Calculated properties

- Ni2Al3 (P-3m1, #164), K diffusing by the vacancy mechanism, occupying the Ni lattice site, associated with a missing Ni atom: PBEsol on r²SCAN geometries (remark: the same calculation in r2SCAN missed its lab check; an upper bound) activation energy for diffusion with a frozen-in vacancy concentration 0.55 eV
- tantalum diboride (P6/mmm, #191), Pt diffusing by the vacancy mechanism, occupying the Ta lattice site, associated with a missing Ta atom: PBEsol on r²SCAN geometries (remark: the same calculation in r2SCAN missed its lab check) activation energy for diffusion with a frozen-in vacancy concentration 4.84 eV
- niobium(IV) carbide (Fm-3m, #225), Re diffusing by the vacancy mechanism, occupying the Nb lattice site, associated with a missing Nb atom: RPBE on r²SCAN geometries (remark: the same calculation in r2SCAN missed its lab check; the ideal crystal is unstable in this method) activation energy for diffusion with a frozen-in vacancy concentration 3.97 eV
- rhodium silicide (Pnma, #62), Zr diffusing by the vacancy mechanism, replacing rhodium, paired with a rhodium vacancy, b the shortest and c the longest axis: RPBE on r²SCAN geometries (remark: the same calculation in r2SCAN missed its lab check; may not be converged with the cell's size; an upper bound) activation energy for diffusion with a frozen-in vacancy concentration 2.08 eV
- molybdenum disilicide (I4/mmm, #139), Mn diffusing by the vacancy mechanism, occupying the Mo lattice site, associated with a missing Mo atom: optB86b-vdW on r²SCAN geometries (remark: the same calculation in r2SCAN missed its lab check; may not be converged with the cell's size; an upper bound; a lower path may be missing) activation energy for diffusion with a frozen-in vacancy concentration 5.74 eV
- tantalum mononitride (P-6m2, #187), Bi diffusing by the vacancy mechanism, occupying the N lattice site, associated with a missing N atom: optB86b-vdW on r²SCAN geometries (remark: the same calculation in r2SCAN missed its lab check; a structure wasn't relaxed in its final electronic state) activation energy for diffusion with a frozen-in vacancy concentration 3.74 eV